Q: What does WC give for a Nb_Zn center in spinel zinc gallate (space group Fd-3m) (site fraction 1/4) (remark: doubtful: it includes the strain energy of another functional's geometry)?
A: The substitution energy is 2.17 eV.

Task: estimate the PET-OMat-S (machine-learned potential) result for Sb substituting for Se (site 3 of 4) in Cd5ZnS2Se4 (space group Cm) (1 in 12).
Answer: substitution energy 2.11 eV

Task: estimate the r²SCAN result for ordered Sc0.625In0.375N (space group Fmm2).
Answer: calculated largest energy gap near the Fermi level 1.804 eV and calculated energy gap between occupied and unoccupied states 1.804 eV

Q: What does HSE give for a neutral O vacancy in K2NbRuO6 (space group Fm-3m) (30-atom cell)?
A: The density of states N(E) averaged over approximately EF ± 0.4 eV is 0.272 states/eV per atom.

Q: What does r²SCAN give for a Cs_i^0 center in ordered Cs0.5Rb0.5H (space group P4/mmm) (pure-element reservoirs, 32-atom supercell)?
A: The formation energy is 4.70 eV.

Q: What does optB88-vdW give for the (100) surface of Hf4Se (space group I-42d) (4.1 Å film)?
A: The density of states N(E) averaged over approximately EF ± 0.2 eV is 0.980 states/eV per atom.

Q: What does r²SCAN give for a neutral Mo-on-W antisite (site 1 of 2) in NbW2MoTe8 (space group P3m1) (36-atom cell)?
A: The density of states N(E) averaged over approximately EF ± 0.4 eV is 0.303 states/eV per atom.

Task: estimate the HSE result for PdCuZnAl (space group F-43m).
Answer: density of states N(E) averaged over approximately EF ± 0.2 eV 0.225 states/eV per atom and avg. Fermi velocity vF 14.13 10⁵ m/s

Task: estimate the GGA-PBEsol result for an As_Si center (site 1 of 3) in ordered TiSi0.75Ge0.25 (space group P2/m) (16.7% As-doped).
Answer: density of states N(E) averaged over approximately EF ± 0.4 eV 0.625 states/eV per atom

Q: What does MACE-MPA-0 (machine-learned potential) give for Al2Cu2Ni (space group Cm)?
A: The lowest ω_opt(Γ) (< 0 if imaginary) is 129.8 cm⁻¹.

Q: What does HSE give for an Y_Sr center (17-fold site) in In8Mg3Sr3 (space group Immm) (16.7% Y-doped)?
A: The density of states N(E) averaged over approximately EF ± 0.4 eV is 0.315 states/eV per atom.

Task: estimate the GGA-PBEsol result for an Au3Pd2Ca2(001) slab (space group C2/m) (6.4 Å thick film).
Answer: calculated electronic band gap 0.00 eV

Task: estimate the MACE-MPA-0 (machine-learned potential) result for AlAg2BO4 (space group I-4).
Answer: bulk modulus 134 GPa

Task: estimate the r2SCAN+D3(BJ) result for HfP2O6ClF (space group P3m1) (remark: doubtful).
Answer: me* 1.07 mₑ

Task: estimate the SevenNet-0 (machine-learned potential) result for Li3K2CsSe3O12 (space group Imm2) (remark: doubtful: the cell and its end members may not have kept one structure).
Answer: E_mix (ref. CsLiSeO4 and KLiSeO4, both F-43m) -6.220 meV atom⁻¹

Task: estimate the GGA-PBEsol result for CdHf5Si4 (space group P1) (pair in the close arrangement) (remark: doubtful).
Answer: pair interaction energy (negative = attractive) 1.471 eV

Q: What does HSE12 give for Se substituting for I in BaTeI (space group C2/m) (1 in 10)?
A: The maximum atom-resolved spin moment is 0.093 μB.

Task: estimate the PET-MAD-S 1.6 (machine-learned potential) result for Zn6Ag5Au (space group C2/m) (remark: doubtful).
Answer: lowest ω_opt(Γ) (< 0 if imaginary) 22.28 cm⁻¹

Task: estimate the GGA-PBEsol result for thortveitite-type manganese(II) pyrophosphate (remark: not the ground state).
Answer: calculated largest energy gap near the Fermi level 1.654 eV and calculated energy gap between occupied and unoccupied states 1.654 eV

Q: What does GGA-PBEsol give for the (110) surface of Sc5Co4Cu (space group P4/mmm) (8.7 Å film)?
A: The density of states N(E) averaged over approximately EF ± 0.2 eV is 0.898 states/eV per atom.

Task: estimate the r²SCAN result for a Bi2Co2TaSc(100) slab (space group Pmn21) (6.4 Å thick film) (remark: doubtful: the gap is so narrow that the bands may be crossed or inverted).
Answer: calculated Eg^dir 0.096 eV

Task: estimate the GGA-PBEsol result for Li4MgCdCo2N4 (space group Pm) (remark: not the ground state; doubtful: it relaxed to a cell whose proportions differ from the given one's by over 8%).
Answer: enthalpy of formation -0.11 eV per atom

Q: What does r²SCAN give for a Pd_Cu center (site 4 of 6) in In4Cu15 (space group P4/mmm) (6.67% Pd-doped)?
A: The lattice parameter a is 3.822 angstrom, the c is 18.15 angstrom, the average of the 11 shortest interatomic distances from the doping site is 2.693 angstrom and the change in cell volume per atom is 1.216 %.

Task: estimate the WC result for GaPdRuHf (space group I-4m2) (remark: doubtful: it includes the strain energy of another functional's geometry).
Answer: enthalpy of formation -0.67 eV per atom

Task: estimate the HISS result for a P_O center in InSc3O (space group R-3m) (site fraction 1/7).
Answer: density of states N(E) averaged over approximately EF ± 0.4 eV 0.587 states/eV per atom

Task: estimate the r2SCAN+D3(BJ) result for a neutral Ge vacancy in Y4Pd3Ge (space group Pmm2) (32-atom cell).
Answer: density of states N(E) averaged over approximately EF ± 0.4 eV 0.645 states/eV per atom

Q: What does PET-OMAD-S (machine-learned potential) give for a Tl3AgTe2(100) slab (space group P21/c) (9.9 Å thick film)?
A: The surface formation energy is 0.25 J/m2.

Q: What does r²SCAN give for Al3CuTi2 (space group P63/mmc)?
A: The lattice parameter a is 5.154 angstrom, the c is 7.874 angstrom, the density ρ is 4.404 g/cm3, the average nearest-neighbour interatomic distance is 2.595 angstrom and the smallest interatomic separation is 2.482 angstrom.

Task: estimate the vdW-DF-C09 result for a thin (100)-oriented layer of AlAu2Ca2 (≈15-Å-thick layer, indices in the ordered crystal's lattice basis).
Answer: calculated electronic band gap 0.00 eV

Task: estimate the r²SCAN result for a Co5Cr(010) slab (space group Amm2) (6.1 Å thick film) (remark: doubtful).
Answer: workfunction 4.48 eV

Q: What does vdW-DF-C09 give for a V_Pt^0 center in InPtZr (space group F-43m) (calculated in a cell of 24 atoms)?
A: The density of states N(E) averaged over approximately EF ± 0.4 eV is 1.052 states/eV per atom.

Task: estimate the PET-OMAD-S (machine-learned potential) result for Ta4AlGe (space group I422).
Answer: elastic stiffness coefficient c44 112.2 GPa, Poisson's ratio νH in the Hill approximation 0.286, vL (polycrystal) 4.729 km s⁻¹, vt (polycrystal) 2.587 km s⁻¹ and Debye temperature from elastic wave velocities 336.7 K